Computed values

[r2SCAN+rVV10] α-cristobalite SiO2(101) surface with 4.9 single silanol groups per nm², band of the bend of OH bonded to Si (mixed with the Si-O stretch of OH bonded to Si; motion of the slab's own bonds; the 3rd highest in wavenumber of 3 such; 2 modes per cell) at the reacting site before the step Hf-O-H* + ZrCl4 → Hf-O-ZrCl3* + HCl (earlier: HfCl4 binds at O-H and loses Cl as HCl, then H2O replaces the grafted group's Cl with OH, releasing HCl (three times)), computational cell 1.6 nm² in area (remark: such values missed their lab check in r2SCAN+rVV10): harmonic vibrational frequency of the band's lowest mode = 876 cm⁻¹, harmonic frequency ω of the band's highest-frequency mode = 903 cm⁻¹, ω_harm for an E-field along the surface normal = 903 cm⁻¹, harmonic vibrational wavenumber for polarisation in the surface plane = 879 cm⁻¹
[r2SCAN+rVV10] bare (0001) surface of β-Si3N4, band of the C-C stretch of CH3 bonded to C (mixed with the rock of CH3 bonded to C; the highest in wavenumber of 3 such; 4 modes per cell) at the reacting site after the step Hf(NEtMe)4 → Hf(NEtMe)3* + NEtMe*, computational cell 1.5 nm² in area (remark: such values missed their lab check in r2SCAN+rVV10; the product may have lower forms): harmonic vibrational frequency of the band's lowest mode = 1043 cm⁻¹, harmonic frequency ω of the band's highest-frequency mode = 1080 cm⁻¹